Calculated properties

## KTl₂BiCl₆ [R3, rhombohedral]
r2SCAN + spin-orbit coupling results
VB spin splitting: 0.00 meV
spin-splitting energy ΔE (CB): 65 meV
spin-splitting parameter α of the conduction band: 0.31 eV Å

## MgGa2O4 [P4122]
r²SCAN results
Ga 4s orbital occupancy per atom: 0.5
occupied Ga 4s band centre relative to the VBM: -5.38 eV
Ga 4p orbital occupancy per atom: 0.8
occupied Ga 4p band centre relative to the VBM: -3.24 eV
O 2p orbital occupancy per atom: 5.1
occupied O 2p band centre relative to the VBM: -2.02 eV

## KNiPaO₄ [Imma, orthorhombic]
r2SCAN+U results
electron effective mass for density of states calculations: 16 mₑ
electron effective density of states (Nc) at 300 K: 1.6e+21 per cm³
E(next same-spin CB) − E(lowest CB): 0.00 eV
hole mass: 12 mₑ
m_h* (DOS): 11 mₑ
N_v at 300 K: 8.6e+20 per cm³

## NiCuZn6 [I4/mmm]
r²SCAN results
EFG V_zz (Ni): 1.24 ×10²¹ V/m²
electric field gradient asymmetry η at the nickel nucleus: 0.00
magnitude of C_Q(Ni): 4.86 MHz
highest nuclear quadrupole resonance frequency of nickel: 2.43 MHz
EFG V_zz (Cu): 2.39 ×10²¹ V/m²
electric field gradient asymmetry η at the copper nucleus: 0.00